Calculated properties

| compound | symmetry | case | theory | remark | result |
|---|---|---|---|---|---|
| Au₂CS₃ | P2₁/m | - | LDA | - | theoretical E_g 0.0 eV |
| FeCo₂Ga₄ | I4/mmm | - | GGA-PBEsol | - | E_f -0.3 eV atom⁻¹ |
| LaCo2NiC | P4/mmm | - | r²SCAN | - | volume 13 Å3/atom |
| YCd₂PO₆ | R3̄ | - | r²SCAN | - | volume 11 Å3/atom |
| Rh3PtAl4 | Pmmm | at 1.5 GPa | r2SCAN+D3(BJ)+SOC | - | density of states N(E) averaged over approximately E_F ± 0.2 eV 0.253 states/eV per atom |
| TiTaMnNi | F4̄3m | - | GGA-PBEsol | - | K_0 217 GPa |
| ZrPd₂Ga | Fm3̄m | - | HSE | doubtful: it includes the strain energy of another functional's geometry | E_f -0.9 eV atom⁻¹ |
| NaClF6 | R-3 | - | LDA | doubtful: it relaxed to a cell whose proportions differ from the given one's by over 8% | volume 11 Å3/atom |
| Cd2ZnS2Te | I-4m2 | - | r2SCAN+rVV10 | - | hole effective mass m_h* harmonically averaged over directions 0.537 m_e |
| BaNi2Sn2O7 | I4/mmm | - | HISS | not the ground state | volume 12 Å3/atom |
| YHfIn₂ | P4/mmm | - | MS-B86bl | - | E_f -0.3 eV atom⁻¹ |
| LaBiO₂I₂ | P4mm | - | SevenNet-l3i5+D3(BJ) (machine-learned potential) | - | C44 9.84 GPa; Poisson's ratio (Voigt–Reuss–Hill average) 0.249 |
| ordered PbSi₀.₅Ge₁.₅ | P3m1 | - | HSE03 | - | K_0 50 GPa |
| HfAg₂ | P4/nmm | - | GGA-PBEsol | doubtful | density of states N(E) averaged over approximately E_F ± 0.2 eV 0.269 states/eV per atom |
| Li₂MgHgBi₂ | P4̄m2 | - | SOGGA | - | Voigt–Reuss–Hill shear modulus 14.77 GPa; Hill-averaged Young's modulus 39.00 GPa; C11 60.39 GPa; C12 21.65 GPa; C13 27.37 GPa; C33 51.53 GPa |
| Al₂HfO₅ | Cmcm | - | HSE | - | theoretical E_g 6.8 eV |
| Cd3SnTe4 | I-42m | - | PET-OMAD-S (machine-learned potential) | - | E_f -0.2 eV atom⁻¹ |
| Ba₃Sc₃Ge₂SbO₁₄ | P321 | - | r²SCAN | - | hole effective mass m_h* harmonically averaged over directions 4.296 m_e |
| YScV₂O₈ | I4̄ | (001) plane strained biaxially by -0.75% | LDA | - | volume 11 Å3/atom |
| GdCuOSe | P4/nmm | under uniaxial strain of +0.75% in the [100] direction | HSE | without LO-TO splitting | maximum zone-center phonon frequency (no LO-TO splitting) 500 cm-1 |
| LuYInGa | P4mm | - | HSE | doubtful: it includes the strain energy of another functional's geometry | E_f -0.6 eV atom⁻¹ |
| ZnCd₂Al₃Bi₃Te₃ | Cm | - | r²SCAN | - | a 7.804 angstrom; cell length b 13.53 angstrom; c 7.827 angstrom; density 5.885 g/cm^3; nearest-neighbor distance averaged over all atoms 2.717 angstrom; lattice angle β of the conventional cell 109.4 deg |
| LaTi₂InC | P4/mmm | - | r²SCAN | - | wavenumber of the lowest-lying optical phonon at the Brillouin zone centre (negative if imaginary) -65.72 cm-1 |
| Mg₂Bi₂O₇ | C2/m | at the lattice parameters of Mg₂V₂O₇ | r²SCAN | - | wavenumber of the lowest-lying optical phonon at the Brillouin zone centre (negative if imaginary) -185.9 cm-1 |
| Cd3Hg3S2Se4 | P-3m1 | on the lattice of Cd3Sn3S2Se4 | HSE | - | theoretical E_g 0.0 eV |
| ScAl2N3 | I-4m2 | - | GAM | - | conduction-band effective mass 0.51 m_e |
| GaSBr | C2/m | - | rVV10 | without LO-TO splitting | maximum zone-center phonon frequency (no LO-TO splitting) 339 cm-1 |
| Sc₄Al₃N₇ | R3̄m | - | vdW-DF2 | - | theoretical E_g 0.4 eV |
| In₄Al₂NSb₅ | Pm | - | mBEEF | - | density of states N(E) averaged over approximately E_F ± 0.4 eV 0.146 states/eV per atom |
| PdRu7Si4 | I-42m | - | GGA-PBEsol | - | K_0 230 GPa |
| Sn₅C₃ | I4̄2m | - | r²SCAN | - | E_f 0.8 eV atom⁻¹ |
| TaNb₃CN₃ | P4mm | - | vdW-DF3-opt2 | - | volume 11 Å3/atom |